Simulation summary

cubic potassium zinc fluoride
functional: GGA-PBEsol
density: 4.012 g/cm³
mean distance to the nearest neighbour: 2.197 Å
lattice constant a: 4.058 Å
mean distance from the Zn site to its 6 nearest neighbours: 2.029 Å
observed: density 4.02 g/cm³ (perovskite), a = 4.06 Å (E2_1 (perovskite type))